First-principles data

When fluorine trapped by the silicon vacancy in trinickel silicide [Pm3̄m] (Si vacancy creation plus F insertion beside 12 Ni, chemical potentials set by F₂ gas and pure silicon) is calculated with RPBE on rescaled r2SCAN geometries (remark: not checked against measurements), the solution energy E_sol excluding zero-point energy is 2.60 eV.
We ran HSE06 on r2SCAN geometries on a single Sn atom inserted into an amorphous SiN:H network with 20 at.% H (charge state q = 0, lowest-energy site per supercell, averaged over supercells) (remark: not checked against measurements; the glass is a bond-switching model; the guest binds to a flaw of the glass in some cells) and found that its dissolution energy with respect to a free Sn atom is -1.26 eV.
When a Clᵢ center in purple plague [Fm3̄m] (minimum-energy position, for HCl decomposing to dissolved Cl and free H₂) is calculated with RPBE on rescaled r2SCAN geometries (remark: not checked against measurements), the solution energy E_sol excluding zero-point energy is 3.42 eV and the solution energy including r2SCAN zero-point energy is 3.40 eV.
We ran r2SCAN on r2SCAN+rVV10 geometries on one HCl molecule in amorphous SiCN:H dielectric whose H atomic fraction is 39% (represented by Si₃₆N₂₂C₂₈H₅₄) (site of lowest insertion energy in one supercell, nearest atom of the unperturbed glass 2.79 Å from its center, tightest contact H–H 1.54 Å) (remark: not checked against measurements; the glass is a bond-switching model; for the intact gas, which may also react with the glass) and found that its incorporation energy relative to the isolated gas species (negative if bound) is -0.25 eV.
When Cl trapped at a vacancy of Al in ScAl [Pm-3m] (Cl next to 1 Al and 4 Sc, including the vacancy's formation, Cl taken from Cl2 gas, removed Al referred to the pure element) is calculated with RPBE on rescaled r2SCAN geometries (remark: not checked against measurements), the solution energy E_sol excluding zero-point energy is 0.52 eV and the solution energy including r2SCAN zero-point energy is 0.55 eV.
We ran rev-vdW-DF2 on r2SCAN+rVV10 geometries on one CO molecule in hydrogenated amorphous silicon, with 10% H (modelled as H12Si108) (at one cell's lowest site, centred 2.21 Å from the nearest atom of the undisturbed glass, closest contact C to H 2.39 Å) (remark: not checked against measurements; a learned potential made the glass; for the intact gas, which may also react with the glass) and found that its incorporation energy relative to the isolated gas species (negative if bound) is 0.05 eV.
We ran DFT-r2SCAN on sulfur trapped by the titanium vacancy in titanium aluminide [P4/mmm] (vacancy creation plus S insertion beside 4 Ti and 8 Al, H₂S dissociating to supply S and give off H₂, removed Ti at the pure element's chemical potential) (remark: not checked against measurements; run without spin, though r2SCAN would give the crystal moments) and found that its solution energy E_sol excluding zero-point energy is 0.51 eV and its solution energy E_sol including zero-point energy is 0.41 eV.
When the S–vacancy complex in palladium [Fm3̄m] (S neighboring 8 Pd, incl. vacancy formation, μ_S from S₂(g)) is calculated with r2SCAN+rVV10 on rescaled r2SCAN geometries (remark: not checked against measurements; run without spin, though r2SCAN would give the crystal moments), the solution energy E_sol excluding zero-point energy is -0.73 eV and the solution energy including r2SCAN zero-point energy is -0.72 eV.